DFT results

- the reaction Ru(C6H6)(chd)(g) + 6 NH3(g) → Ru(s) + C6H6(g) + 6 HCN(g) + 10 H2(g), chd: 1,3-cyclohexadiene: r2SCAN+rVV10//rev-vdW-DF2 (remark: this method missed its lab check, putting depositions too far uphill) ΔE$_{elec}$ of reaction 13.36 eV, reaction free energy at 200 °C with each gas at 1 bar 4.55 eV, reaction free energy at 300 °C with each gas at 1 bar 3.19 eV, reaction free energy at 400 °C with each gas at 1 bar 1.81 eV
- the reaction W((CH3)3CN)2(N(CH3)2)2(g) + CH3OH(g) → W(s) + HN(CH3)2(g) + CH3NCH2(g) + 2 CH3CN(g) + CO(g) + 4 CH4(g): rev-vdW-DF2 (remark: this method missed its lab check, putting depositions too far uphill) ΔE$_{elec}$ of reaction 3.28 eV, reaction free energy at 200 °C with each gas at 1 bar -2.35 eV, reaction free energy at 300 °C with each gas at 1 bar -3.39 eV, reaction free energy at 400 °C with each gas at 1 bar -4.42 eV